triclinic Bi5Ti2Ta15Nb2O54 (#1) by r²SCANh => atomic volume 12 Å3/atom
cubic Bi2Zn3S6 (#217) by r²SCAN+rVV10 => atomic volume 25 Å3/atom
CsAlTaSi2N5 (Cm) by r2SCAN meta-GGA => atomic volume 22 Å3/atom
trigonal Cu3Te4 (#164) by r²SCAN+rVV10 => atomic volume 25 Å3/atom
orthorhombic VTe3 (#63) by r²SCAN+rVV10 => atomic volume 25 Å3/atom
tetragonal Li2ScGe2 (#139) by r2SCAN meta-GGA => atomic volume 17 Å3/atom
orthorhombic Hg2AsCl (#51) by r²SCAN+rVV10 => atomic volume 28 Å3/atom
orthorhombic ThNiH3 (#63) by r2SCAN meta-GGA => atomic volume 10 Å3/atom
trigonal NaMgAlB14C6N8 (#143) by r2SCAN meta-GGA => atomic volume 9 Å3/atom
triclinic Nd6CuW2O13Cl5 (#2) by r²SCAN+rVV10 => atomic volume 15 Å3/atom
monoclinic Ta10Te5Se13 (#8) by r²SCAN+rVV10 => atomic volume 22 Å3/atom
monoclinic Ni12In6TaTe12 (#4) by r²SCAN+rVV10 => atomic volume 21 Å3/atom
tetragonal SrZrRu3Sn2 (#129) by r²SCAN+rVV10 => atomic volume 20 Å3/atom
KYPt4 (R-3m) by r2SCAN meta-GGA => atomic volume 19 Å3/atom
hexagonal FrTh2As3 (#194) by r²SCAN+rVV10 => atomic volume 33 Å3/atom
monoclinic Mg3Ga4Al2Te12 (#5) by r2SCAN meta-GGA => atomic volume 33 Å3/atom
triclinic Li2CaMg4Al2N6 (#2) by r2SCAN meta-GGA => atomic volume 11 Å3/atom
rhombohedral Rb15LiAg8Tb8Cl48 (#160), treated as non-magnetic by r²SCAN+rVV10 => atomic volume 30 Å3/atom
orthorhombic BeCN2 (#36) by r2SCAN meta-GGA => atomic volume 8 Å3/atom
rhombohedral GaAl2GeSiAs3 (#160) by r2SCAN meta-GGA => atomic volume 22 Å3/atom
hexagonal Ba2IrNbO6 (#186) by HSE06 hybrid DFT => atomic volume 14 Å3/atom
rhombohedral Mg12BeS13 (#146) by r²SCANh => atomic volume 22 Å3/atom
Sc2Al2C3 (R-3m) by HSE06 hybrid DFT => atomic volume 12 Å3/atom
Ag3AuIn2(SO4)6 (P-1) by r²SCANh => atomic volume 14 Å3/atom
monoclinic KBa2Ge3SbSe (#12) by r²SCAN+rVV10 => atomic volume 32 Å3/atom
rhombohedral Mo13Se25 (#146) by r2SCAN meta-GGA => atomic volume 22 Å3/atom
Sn2Nb2O7 (Fd-3m) by r²SCAN+rVV10 => atomic volume 13 Å3/atom
trigonal KNa3Be4Sb4 (#164) by r2SCAN meta-GGA => atomic volume 24 Å3/atom
rhombohedral K2ScSb3Se4 (#166) by r²SCAN+rVV10 => atomic volume 28 Å3/atom
Hf3Ti3OsBi2 (P-62m) by r2SCAN meta-GGA => atomic volume 20 Å3/atom
orthorhombic CsRbCuAs (#31) by r2SCAN meta-GGA => atomic volume 36 Å3/atom
orthorhombic Mg2CdS3 (#36) by r2SCAN meta-GGA => atomic volume 24 Å3/atom